Calculated properties

Calculations on RbGeSbBr6 in P312 with GGA-PBEsol yield a K_0 of 11 GPa. With BEEF-vdW, we obtain for the (10-10) surface of Ca4Mg3 in R-3 (8.6 Å film) a DOS near E_F (about ±0.2 eV) of 1.023 states/eV per atom. Calculations on orthorhombic indium manganese fluoride InMnF₃ in Ama2 with r2SCAN+rVV10 (remark: not the ground state; doubtful: it relaxed to a cell whose proportions differ from the given one's by over 8%) yield a magnetic moment of 1.00 μB per atom. With rMS-RPBEl, we obtain for tetragonal W₂MoGe₂Si₄(110) in I4mm (film thickness 9.1 Å) a DOS near E_F (about ±0.2 eV) of 0.533 states/eV per atom. With rVV10, we obtain for a neutral Se-on-S antisite (site 3 of 3) in TiPt4S3Se7 in P3m1 (45-atom cell) (remark: doubtful: the average over energy may be far from the value at the Fermi level itself, and can even change the other way) a DOS near E_F (about ±0.4 eV) of 0.326 states/eV per atom. With r²SCAN, we obtain for Ga_Ta in B-tantalum pentoxide (dopant: Ga, 12.5%) (remark: doubtful) a calculated largest E_g near the Fermi energy of 2.241 eV. In the lab, undoped Ta2O5 (phase not stated) shows a band gap of 3.9 eV. Calculations on La4Pd3Rh in Cm with r²SCAN yield an average distance d_avg from Rh to the 9 nearest atoms of 3.080 angstrom and an average distance d_avg from Pd to the 9 nearest atoms of 3.087 angstrom. Calculations on the (010) surface of Sc2HfNiCu2Al3 in Amm2 (12.0 Å film) with HISS yield a calculated energy band gap of 0.00 eV. Calculations on tetragonal La-Sc-Zn compound LaSc₅Zn₄(101) in P4/mmm (film thickness 13.1 Å) with HSE yield a DOS near E_F (about ±0.2 eV) of 0.720 states/eV per atom. Calculations on a sheet of rhombohedral SbP (antimony phosphide) in R3m (3 layers thick) with HSE06+D3(BJ) yield a calculated energy band gap of 0.00 eV. With HSE, we obtain for tetragonal Au₂SiTe₄(101) in I4̄2m (film thickness 5.2 Å) a calculated energy band gap of 0.00 eV. Calculations on SmRh in Pm-3m with GGA-PBEsol yield a magnetic moment of 2.71 μB per atom. With AM05, we obtain for orthorhombic Zr-Au-Al compound ZrAuAl₂(100) in Cmcm (film thickness 10.2 Å) (remark: doubtful: it includes the strain energy of another functional's geometry) a surface energy of 1.89 J/m². With LDA, we obtain for monoclinic Hf₄Zr₂CO₂ in C2/m a DOS near E_F (about ±0.4 eV) of 0.766 states/eV per atom. With r²SCAN, we obtain for Ca_Mg in tetragonal Mg-Zr-Cu compound MgZr₄Cu in P4/mmm (substitution level 1/4) a DOS near E_F (about ±0.4 eV) of 0.802 states/eV per atom. With PET-OMat-S (machine-learned potential), we obtain for monoclinic Ca-Rh-Sn compound Ca₃RhSn₃ in C2/m a VRH shear modulus G of 19.48 GPa, a modulus of elasticity (Hill average) of 51.36 GPa, a Poisson's ratio (Hill) of 0.318, an aggregate compressional wave velocity V_P of 3.812 km s⁻¹, a polycrystalline transverse sound velocity of 1.968 km s⁻¹ and a Debye characteristic temperature from elastic data of 217.8 K. With HSE, we obtain for monoclinic Ga₅AlP₄As₂(010) in Cm (film thickness 11.7 Å) a surface energy of 0.73 J/m². Calculations on tetragonal indium gallium phosphide In₂Ga₃P₅(100) in I4̄m2 (film thickness 4.0 Å) with r²SCAN yield an ionisation energy of 5.50 eV. With GGA-PBEsol, we obtain for C substituting for N (site 2 of 2) in Hf4CrN3 in P63/mmc (16.7% C) (remark: doubtful) a M_tot per cell of 4.148 μ_B. With GAM, we obtain for K2PbMoWO8 in R3m a ΔH_f of -1.81 eV/atom. Calculations on cubic Nb-W compound Nb₁₁W₅ in Pm3̄m with GGA-PBEsol yield a DOS near E_F (about ±0.4 eV) of 0.976 states/eV per atom. Calculations on the (110) surface of AuAgIn in I4mm (12.6 Å film) with r²SCAN yield a DOS near E_F (about ±0.2 eV) of 0.312 states/eV per atom. With GGA-PBEsol, we obtain for Zn_Cu× in orthorhombic Cu₂ZnSnSe₂Te₂ in Fmm2 (32 atoms per supercell, pure elements as reference) a formation energy of -0.32 eV. Calculations on cubic potassium actinium chloride KAcCl₄ in Fd3̄m with GGA-PBEsol yield a ΔH_f of -2.33 eV/atom.